DFT results

Cu2GaAlO4 (P-3m1) by DFT (PBE) => theoretical lowest direct band-gap energy E_dir 1.886 eV